DFT results

HfO2 (Pca21), Mg on Hf's site next to interstitial H, charge 0, spin 1/2, about C1 symmetry, nucleus: O with 2 Hf at 2.00 to 2.09 Å and 1 Mg at 2.13 Å, 2.64 Å from the atom with the most spin by HSE06 (remark: this charge is never the stable one; the electron may be partly the host's own) => ¹⁷O isotropic hyperfine coupling constant -8.53 MHz, anisotropic ¹⁷O hyperfine coupling constant b (A∥ = a + 2b) -7.92 MHz, ¹⁷O quadrupole coupling constant -1.08 MHz, EFG asymmetry parameter η 0.78, net spin within the atom's Voronoi cell 0.044 electrons, s-orbital spin population in the atom's PAW sphere 0.001 electrons
α-Al2O3, Ge_Al-F_O, charge -1, spin 1/2, about C1 symmetry, nucleus: O with 3 Al at 1.77 to 1.87 Å, 2.72 Å from the atom with the most spin by r2SCAN on HSE06 geometries (remark: this charge is never the stable one; in a test radical the isotropic part was over 25% off the all-electron value) => ¹⁷O isotropic hyperfine coupling constant -42.5 MHz, anisotropic ¹⁷O hyperfine coupling constant b (A∥ = a + 2b) -5.41 MHz
monoclinic ZrO2 (P21/c), Hf_Zr-C_O, charge +3, spin 1/2, on the O site with 3 Zr at a mean 2.09 Å, about C1 symmetry, nucleus: O with 1 C at 1.38 Å and 2 Zr at 2.21 to 2.22 Å, 1.38 Å from the atom with the most spin by PBEsol on HSE06 geometries => ¹⁷O isotropic hyperfine coupling constant -4.11 MHz, anisotropic ¹⁷O hyperfine coupling constant b (A∥ = a + 2b) -18.0 MHz, ¹⁷O quadrupole coupling constant -6.67 MHz, net spin within the atom's Voronoi cell 0.111 electrons